According to r²SCAN, CoAl2 [P4/mmm] has an imaginary part of the interband dielectric function at 0.5 eV of 2.7, an imaginary part of the interband dielectric function at 0.75 eV of 4.5, an imaginary part of the interband dielectric function at 1 eV of 7.2, an imaginary part of the interband dielectric function at 1.25 eV of 8.2, an imaginary part of the interband dielectric function at 1.5 eV of 4.7 and an imaginary part of the interband dielectric function at 2 eV of 5.3.

At the r²SCAN level, CaRh2In [P4/mmm] shows an imaginary part of the interband dielectric function at 0.5 eV of 28, an imaginary part of the interband dielectric function at 0.75 eV of 25, an imaginary part of the interband dielectric function at 1 eV of 20, an imaginary part of the interband dielectric function at 1.25 eV of 24, an imaginary part of the interband dielectric function at 1.5 eV of 23 and an imaginary part of the interband dielectric function at 2 eV of 15.

At the r²SCAN level, Rh5Pt3 [P4/mmm] shows an imaginary part of the interband dielectric function at 3 eV of 14 and an imaginary part of the interband dielectric function at 5 eV of 4.2.

According to r²SCAN, Sc5Ru6Sb [Immm] has an imaginary part of the interband dielectric function at 0.5 eV of 104, an imaginary part of the interband dielectric function at 0.75 eV of 62, an imaginary part of the interband dielectric function at 1 eV of 29, an imaginary part of the interband dielectric function at 1.25 eV of 14, an imaginary part of the interband dielectric function at 1.5 eV of 8.6 and an imaginary part of the interband dielectric function at 2 eV of 14.

According to r²SCAN, YRuBN [P4/nmm] has an imaginary part of the interband dielectric function at 0.5 eV of 47, an imaginary part of the interband dielectric function at 0.75 eV of 30, an imaginary part of the interband dielectric function at 1 eV of 17, an imaginary part of the interband dielectric function at 1.25 eV of 15, an imaginary part of the interband dielectric function at 1.5 eV of 15 and an imaginary part of the interband dielectric function at 2 eV of 8.8.

At the r²SCAN level, Ni8In2Sb [C2/m] shows an imaginary part of the interband dielectric function at 0.5 eV of 61, an imaginary part of the interband dielectric function at 0.75 eV of 40, an imaginary part of the interband dielectric function at 1 eV of 33, an imaginary part of the interband dielectric function at 1.25 eV of 27, an imaginary part of the interband dielectric function at 1.5 eV of 21 and an imaginary part of the interband dielectric function at 2 eV of 13.

According to r²SCAN+rVV10, Cu2GeSiTe4 [Fmm2] has an imaginary part of the interband dielectric function at 0.5 eV of 0.33, an imaginary part of the interband dielectric function at 0.75 eV of 3.1, an imaginary part of the interband dielectric function at 1 eV of 12, an imaginary part of the interband dielectric function at 1.25 eV of 20, an imaginary part of the interband dielectric function at 1.5 eV of 9.7 and an imaginary part of the interband dielectric function at 2 eV of 7.0.

At the r²SCAN level, NbWMo2 [Immm] shows an imaginary part of the interband dielectric function at 0.5 eV of 42, an imaginary part of the interband dielectric function at 0.75 eV of 28, an imaginary part of the interband dielectric function at 1 eV of 33, an imaginary part of the interband dielectric function at 1.25 eV of 35, an imaginary part of the interband dielectric function at 1.5 eV of 33 and an imaginary part of the interband dielectric function at 2 eV of 27.

According to r²SCAN, Ti3NbB4 [Amm2] has an imaginary part of the interband dielectric function at 3 eV of 17 and an imaginary part of the interband dielectric function at 5 eV of 9.9.

According to r²SCAN, Ti2Ni2CuAl5 [P4/mbm] has an imaginary part of the interband dielectric function at 0.5 eV of 73, an imaginary part of the interband dielectric function at 0.75 eV of 48, an imaginary part of the interband dielectric function at 1 eV of 41, an imaginary part of the interband dielectric function at 1.25 eV of 38, an imaginary part of the interband dielectric function at 1.5 eV of 39 and an imaginary part of the interband dielectric function at 2 eV of 22.

According to r²SCAN, SrCa2Pd9 [R-3m] has an imaginary part of the interband dielectric function at 0.5 eV of 60, an imaginary part of the interband dielectric function at 0.75 eV of 42, an imaginary part of the interband dielectric function at 1 eV of 46, an imaginary part of the interband dielectric function at 1.25 eV of 35, an imaginary part of the interband dielectric function at 1.5 eV of 23 and an imaginary part of the interband dielectric function at 2 eV of 19.

According to r²SCAN, RhPt2Al3 [P4/mmm] has an imaginary part of the interband dielectric function at 3 eV of 9.4 and an imaginary part of the interband dielectric function at 5 eV of 6.8.

At the r²SCAN level, SrAg5 [P6/mmm] shows an imaginary part of the interband dielectric function at 0.5 eV of 23, an imaginary part of the interband dielectric function at 0.75 eV of 17, an imaginary part of the interband dielectric function at 1 eV of 18, an imaginary part of the interband dielectric function at 1.25 eV of 17, an imaginary part of the interband dielectric function at 1.5 eV of 15 and an imaginary part of the interband dielectric function at 2 eV of 5.5.

At the r²SCAN level, PrNi2Si2 [I4/mmm] shows an imaginary part of the interband dielectric function at 0.5 eV of 61, an imaginary part of the interband dielectric function at 0.75 eV of 32, an imaginary part of the interband dielectric function at 1 eV of 18, an imaginary part of the interband dielectric function at 1.25 eV of 13, an imaginary part of the interband dielectric function at 1.5 eV of 11 and an imaginary part of the interband dielectric function at 2 eV of 8.5.

According to r²SCAN, Y3Pt8Ag [R3m] has an imaginary part of the interband dielectric function at 0.5 eV of 71, an imaginary part of the interband dielectric function at 0.75 eV of 53, an imaginary part of the interband dielectric function at 1 eV of 39, an imaginary part of the interband dielectric function at 1.25 eV of 28, an imaginary part of the interband dielectric function at 1.5 eV of 20 and an imaginary part of the interband dielectric function at 2 eV of 23.

According to r²SCAN, VRh2Pt [Amm2] has an imaginary part of the interband dielectric function at 0.5 eV of 80, an imaginary part of the interband dielectric function at 0.75 eV of 54, an imaginary part of the interband dielectric function at 1 eV of 45, an imaginary part of the interband dielectric function at 1.25 eV of 49, an imaginary part of the interband dielectric function at 1.5 eV of 59 and an imaginary part of the interband dielectric function at 2 eV of 64.

According to r²SCAN, Mg5Rh2Ir [I4/mmm] has an imaginary part of the interband dielectric function at 0.5 eV of 71, an imaginary part of the interband dielectric function at 0.75 eV of 59, an imaginary part of the interband dielectric function at 1 eV of 46, an imaginary part of the interband dielectric function at 1.25 eV of 27, an imaginary part of the interband dielectric function at 1.5 eV of 21 and an imaginary part of the interband dielectric function at 2 eV of 19.

At the r²SCAN+rVV10 level, La3SbPN [P2_1/m] shows an imaginary part of the interband dielectric function at 3 eV of 8.5 and an imaginary part of the interband dielectric function at 5 eV of 7.1.

According to r²SCAN, Mg4Ag2Zn3 [P-3m1] has an imaginary part of the interband dielectric function at 0.5 eV of 68, an imaginary part of the interband dielectric function at 0.75 eV of 39, an imaginary part of the interband dielectric function at 1 eV of 34, an imaginary part of the interband dielectric function at 1.25 eV of 52, an imaginary part of the interband dielectric function at 1.5 eV of 49 and an imaginary part of the interband dielectric function at 2 eV of 27.

According to r²SCAN, Ti3RhN [Pm-3m] has an imaginary part of the interband dielectric function at 0.5 eV of 40, an imaginary part of the interband dielectric function at 0.75 eV of 31, an imaginary part of the interband dielectric function at 1 eV of 23, an imaginary part of the interband dielectric function at 1.25 eV of 22, an imaginary part of the interband dielectric function at 1.5 eV of 20 and an imaginary part of the interband dielectric function at 2 eV of 23.

According to r²SCAN, Ni3Co3Se8 [R-3m] has an imaginary part of the interband dielectric function at 3 eV of 11 and an imaginary part of the interband dielectric function at 5 eV of 5.0.

According to r²SCAN, Zn2Sb [C2/m] has an imaginary part of the interband dielectric function at 3 eV of 22 and an imaginary part of the interband dielectric function at 5 eV of 3.9.

According to r²SCAN, Zr3IrGa5 [P-62m] has an imaginary part of the interband dielectric function at 0.5 eV of 23, an imaginary part of the interband dielectric function at 0.75 eV of 22, an imaginary part of the interband dielectric function at 1 eV of 20, an imaginary part of the interband dielectric function at 1.25 eV of 18, an imaginary part of the interband dielectric function at 1.5 eV of 21 and an imaginary part of the interband dielectric function at 2 eV of 24.

At the r²SCAN level, Zr5Sn3Se [P6_3/mcm] shows an imaginary part of the interband dielectric function at 3 eV of 15 and an imaginary part of the interband dielectric function at 5 eV of 10.

At the r²SCAN level, ScZnGe [P6_3/mmc] shows an imaginary part of the interband dielectric function at 3 eV of 15 and an imaginary part of the interband dielectric function at 5 eV of 11.

At the r²SCAN level, Mg2NiPdGa4 [Amm2] shows an imaginary part of the interband dielectric function at 0.5 eV of 80, an imaginary part of the interband dielectric function at 0.75 eV of 51, an imaginary part of the interband dielectric function at 1 eV of 33, an imaginary part of the interband dielectric function at 1.25 eV of 26, an imaginary part of the interband dielectric function at 1.5 eV of 20 and an imaginary part of the interband dielectric function at 2 eV of 14.

At the r²SCAN level, LaAg6Si2 [P4/mmm] shows an imaginary part of the interband dielectric function at 3 eV of 8.0 and an imaginary part of the interband dielectric function at 5 eV of 5.8.

At the r²SCAN level, Ca2Cu2Ga [Immm] shows an imaginary part of the interband dielectric function at 3 eV of 4.9 and an imaginary part of the interband dielectric function at 5 eV of 5.0.

According to r²SCAN, PtBiSb [P2_13] has an imaginary part of the interband dielectric function at 0.5 eV of 43, an imaginary part of the interband dielectric function at 0.75 eV of 37, an imaginary part of the interband dielectric function at 1 eV of 26, an imaginary part of the interband dielectric function at 1.25 eV of 37, an imaginary part of the interband dielectric function at 1.5 eV of 37 and an imaginary part of the interband dielectric function at 2 eV of 35.

According to r²SCAN, ZrNb2Sn [Cmcm] has an imaginary part of the interband dielectric function at 3 eV of 16 and an imaginary part of the interband dielectric function at 5 eV of 10.

At the r²SCAN level, Ca3Ni4Al7 [C2/m] shows an imaginary part of the interband dielectric function at 3 eV of 9.8 and an imaginary part of the interband dielectric function at 5 eV of 5.0.

According to r²SCAN, RuGe [Pm-3m] has an imaginary part of the interband dielectric function at 3 eV of 16 and an imaginary part of the interband dielectric function at 5 eV of 8.6.